Calculated properties

Q: What does r2SCAN give for BaLa2Ti3O10 (barium lanthanum titanium oxide) [Cmcm]?
A: The energy above the convex hull is 0.0 meV atom⁻¹, the atomisation energy per atom is 6.84 eV per atom and the calculated density is 5.60 g/cc.

Q: What does r2SCAN+rVV10 give for C28H24CoN18 [P-1]?
A: The energy above the convex hull is 241 meV atom⁻¹, the atomisation energy per atom is 5.06 eV per atom and the calculated density is 1.60 g/cc.